## Bi4PoTe4Se in C2/m
rev-vdW-DF2 results
crystal density: 7.91 g cm⁻³
energy above the lowest-energy combination of other phases: 21 meV per atom
DOS at E_F: 0.00 per eV per atom

## V3BiO6 in P63/mcm
r2SCAN+U+rVV10 results
formation energy per atom: -2.0 eV/atom